DFT results

When Co substituting for Hg in montroydite (HgO) (Pnma) (1 in 16) is calculated with HSE06 (remark: doubtful: it includes the strain energy of another functional's geometry), the energy of substitution is -1.54 eV.
When the (10-10) surface of MgCd3Zn2S6 (P31m) (6.0 Å film) is calculated with HSE06, the computed E_g^dir is 3.468 eV.
We ran r2SCAN on the (11-20) surface of IrCo2 (P-6m2) (6.5 Å film) (remark: not the ground state) and found that its N(E) within ~0.2 eV of E_F is 0.823 states/eV per atom, its spin polarization near the Fermi level is -44.28 % and its largest atomic spin magnetic moment is 2.244 Bohr magnetons.
We ran vdW-DF-cx on a thin (100)-oriented layer of PdLa3 (around 7 Å in thickness) and found that its workfunction is 2.25 eV.